{"formula": "Kr + W system (two neutral atoms in free space)", "case": "Kr → W (at rest), vs. E_lab, classical scattering on the repulsive part of V(r), lowest state found", "xc": "scalar-relativistic r²SCAN", "remark": "not checked against measurements", "S_n(E = 146 eV) [eV Å²]": 319, "S_n(E = 437 eV) [eV Å²]": 605, "S_n(E = 1456 eV) [eV Å²]": 1130, "S_n(E = 4367 eV) [eV Å²]": 1870}
{"formula": "Al2O3/GaN(0001) interface with a nearby oxygen vacancy", "case": "Ga-face (0001) GaN/a-Al2O3 interface 1, site 3.6 Å into the Al2O3, bonded to 3 Al", "xc": "TASK", "remark": "one site in one model; shallow levels aren't counted; a lower structure may be missing", "q(E_F = E_VBM), GaN [e]": 2, "stable charge q at the GaN conduction-band edge Fermi level position [e]": 0.00}
{"formula": "the gas-phase oxygen transfer MoO2Br2 + CO → MoOBr2 + CO2", "xc": "CCSD(T)//ωB97X-D3(BJ)", "remark": "the same calculation in ωB97M-V missed its lab check on activation energies; its basis overbinds saddles with such heavy atoms, so the barrier is probably too low", "TS enthalpy relative to isolated reactants (triplet surface, T = 298 K) [kJ/mol]": 274.0}
{"formula": "amorphous In-Ga-Zn-O (In:Ga:Zn = 3:1:2)", "case": "O atom (neighbours In at 2.13 Å (which has 6 O), In at 2.15 Å (6 O), In at 2.18 Å (5 O)), melt-quench model no. 2, without defects, 1 eV smearing, energy calibration from the experimental ZnO peak position", "xc": "r²SCAN with half a core hole", "remark": "not checked against measurements; a learned potential made the glass", "O K-edge absorption intensity at the top of peak 1 of 3 (as a cross section) [Mb]": 0.91, "σ_abs at O K-edge peak 2 of 3 [Mb]": 0.83, "σ_peak (O K-edge XAS, peak 3 of 3) [Mb]": 1.00}
{"formula": "hexagonal GaN (P63mc) in which Zn substitutes for 1.39% of the Ga (dopant concentration 6.1×10²⁰ cm⁻³)", "case": "without spin-orbit coupling, periodic arrangement of neutral dopant atoms, undoped bulk r2SCAN cell dimensions", "xc": "LAK on r²SCAN geometries", "remark": "the same calculation in HSE06 missed its lab check", "absorption-edge blueshift of the pristine host in the rigid-band approximation (RBA) at equivalent hole doping [eV]": 0.170, "hole optical mass from rigid-band filling of the pure host to the same carrier concentration [m₀]": 1.49, "rigid-band unscreened plasma energy of the pristine host at equal hole density [eV]": 0.751}
{"formula": "bare Ru(0001)", "case": "surface Ru atom (bonded to 9 Ru, and to Cl and Al of the adsorbate; level with the adsorbate-free surface's top heavy atom) beside reacted AlMeCl2 (split into CH3AlCl (on Ru) and Cl (on Ru)), coverage 0.99 per nm²", "xc": "PBEsol ΔSCF on r²SCAN+rVV10 geometries", "remark": "its lab check passed, but had no case like this; other products may be lower", "binding energy of the Ru 3d5/2 photoemission line (zero at the Fermi level, calibrated using one measured line) [eV]": 279.82, "Ru 3d5/2 binding energy shift relative to the substrate peak [eV]": -0.17}
{"formula": "alpha-quartz SiO2", "sg": "P3221", "case": "C on Si's site next to interstitial H, charge 0, spin 1/2, about C1 symmetry, nucleus: Si with 4 O at 1.60 to 1.65 Å, 2.67 Å from the atom with the most spin", "xc": "PBEsol on HSE06 geometries", "remark": "this charge is never the stable one; the isotropic part lacks core polarization", "isotropic HFCC of ²⁹Si [MHz]": -16.5, "anisotropic HF interaction constant b for ²⁹Si (defined by A∥ = a + 2b) [MHz]": -2.01}
{"formula": "isolated neutral Ca–Ca diatomic system", "case": "lowest-lying electronic state obtained", "xc": "scalar-relativistic r²SCAN", "gap from the lowest to the next electron configuration found with the atoms 0.2 Å apart [eV]": 0.41, "gap from the lowest to the next electron configuration found with the atoms 0.25 Å apart [eV]": 0.14, "gap from the lowest to the next electron configuration found with the atoms 0.3 Å apart [eV]": 0.12, "gap from the lowest to the next electron configuration found with the atoms 0.35 Å apart [eV]": 0.12, "gap from the lowest to the next electron configuration found with the atoms 0.4 Å apart [eV]": 0.96, "gap from the lowest to the next electron configuration found with the atoms 0.45 Å apart [eV]": 0.93}
{"formula": "aniline adsorbed on bare monoclinic HfO2(001)", "case": "coverage 0.95 per nm², intact", "xc": "r²SCAN+rVV10", "remark": "the surface is metastable, as it has a lower form", "adsorbate binding energy E_b (more negative = stronger binding) [eV]": -1.66}
{"formula": "the fifth transition state in the aqueous cleavage of the Si-Sn bond of Si(OH)3-SnH3 (a cluster model of SiGeSn) by water", "case": "3 further explicit waters, in pure water, associative path; at this point: H transfer", "xc": "ωB97M-V/SMD//B3LYP-D4", "charge of the central Si in Knizia's intrinsic atomic orbital scheme [e]": 1.96, "IAO-derived partial atomic charge on the Sn being displaced [e]": 0.15}
{"formula": "Rh(211) slab with a PF3 adsorbate layer", "case": "surface cell area 1.07 nm²", "xc": "r²SCAN+rVV10//rev-vdW-DF2", "remark": "a forced packing, past saturation; the slab's lower magnetic state isn't used", "ΔE_ads per adsorbate (mean, 7.5 nm^-2, negative = exothermic) [eV]": -1.61}
{"formula": "NH3 adsorbed on Si(100)-(2×1) with one OH and one H per dimer, all OH on the same side of the row", "case": "molecularly adsorbed at 0.85 per nm²", "xc": "RPA+rSE@PBEsol//r²SCAN+rVV10", "remark": "not checked against measurements", "adsorbate binding energy E_b (more negative = stronger binding) [eV]": -0.70}
{"formula": "gas-phase dissociative electron attachment e⁻ + Rh(thd)(CO)2 → Rh(CO)2⁻ + thd", "case": "thd: 2,2,6,6-tetramethyl-3,5-heptanedionato", "xc": "B2GP-PLYP-D3(BJ)//ωB97X-D3(BJ)", "remark": "not checked against measurements", "0 K thermochemical limit for the reaction [eV]": 1.92}
{"formula": "B1 MgO", "case": "interstitial H next to interstitial H, charge-state-specific ground-state geometry", "xc": "HSEsol", "remark": "the pair may not be bound; not checked against measurements", "lowest principal value of the elastic dipole tensor for q = -2, E_F = E_VBM (positive = expansive) [eV]": 20.8, "P_2 (principal elastic dipole components ordered P_1 ≤ P_2 ≤ P_3, positive = expansive), q = -2, E_F = E_VBM [eV]": 26.8, "elastic dipole tensor, max. principal value (q = -2, E_F at VBM, > 0 for expansion) [eV]": 27.4}
{"formula": "W(NtBu)2(NMe2)2 adsorbed on Si0.5Ge0.5(100)-(2×1), with one Cl on each dimer atom", "case": "coverage 0.41 per nm², intact", "xc": "r²SCAN+rVV10", "remark": "the gap nearly closes, so it's sensitive to the cell and method; one random arrangement of the alloy", "surface deformation energy [eV]": 0.01, "deformation energy of the adsorbate [eV]": 0.04, "interaction energy of adsorbate and substrate frozen in their adsorbed geometries [eV]": -0.66, "non-local dispersion part of the adsorption energy [eV]": -0.49}
{"formula": "the aqueous cleavage of the Si-H bond of Si(OSiH3)3-H (a cluster model of silicon's native oxide) by NH3", "case": "3 further explicit waters, etchant at 1 mol/L, associative path", "xc": "r²SCAN-D4/SMD//B3LYP-D4", "remark": "this method missed its lab check; the change with temperature is unreliable", "log10 of the pseudo-first-order Eyring rate constant per bond in s⁻¹ at 80 °C and 1 mol/L etchant": -5.5}